Computed values

HSE06 on r2SCAN geometries gives an O atom (bonded to 3 In and 1 Zn at 1.92 to 2.33 Å) in low-density amorphous InGaZnO4 (5.53 g/cm³) (pristine, quenched model 8) (remark: such values missed their lab check; a learned potential made the glass; the sign means little, as η is near 1) a ¹⁷O QCC (C_Q) of -1.95 MHz.